Simulation summary

monoclinic C12H10CoN2O6 [C2/c] by DFT-HSE06 -> theoretical minimum direct energy gap 3.32 eV
orthorhombic LaY2Mg3Pt3 [Amm2] by DFT-r2SCAN -> incompressibility 85 GPa